Calculated properties

BeCd2HgTe4 in Pm, -0.75% biaxial strain in the (010) plane | AM05 | conduction-band effective mass 0.07 m_0
monoclinic InGaAlAs3 in Cm, monoclinic | PBE+D3 (remark: doubtful: the gap is so narrow that the bands may be inverted) | conduction-band effective mass 0.03 m_0